Computed values

[HISS+SOC] RbGaBiH (space group P3m1): average volume per atom = 28 Å3/atom
[HSE06] MnAgZnIn (space group P4mm), -2.25% uniaxial strain along [110] (remark: doubtful: it relaxed to a cell whose proportions differ from the given one's by over 8%): lowest ω_opt(Γ) (< 0 if imaginary) = 64.93 cm-1
[r2SCAN] rhombohedral N2 Ta3 (space group R-3c, No. 167): density of states within about 0.2 eV of the Fermi energy = 0.428 states/eV per atom
[PBEsol on HSE06 bands + spin-orbit coupling] MgZn2O3 (space group I-4m2), -2% biaxial strain in the (001) plane: directionally averaged electron mobility at 300 K = 233.6 cm²/(V s), directionally averaged electron mobility in the plane of the applied strain at T = 300 K = 233.0 cm²/(V s), μ_e at 300 K (⊥ strained plane) = 234.8 cm²/(V s)
[r2SCAN+SOC] monoclinic Si2 Ti1 W1 (space group P21/m, No. 11): average volume per atom = 14 Å3/atom
[LDA] HfCoGe2 (space group P4/nmm), +1.5% biaxial strain in the (110) plane: density of states within about 0.2 eV of the Fermi energy = 0.526 states/eV per atom
[PET-OMat-S (machine-learned potential)] cubic Al1 Ga1 Lu6 N2 (space group Fm-3m, No. 225): formation energy per atom = -1.0 eV atom⁻¹
[SevenNet-l3i5 (machine-learned potential)] tetragonal Cu4 Zn5 (space group I4/mmm, No. 139), pressure: 4 GPa (remark: doubtful: it relaxed to a cell whose proportions differ from the given one's by over 8%; without LO-TO splitting): top zone-centre optical mode = 208 cm-1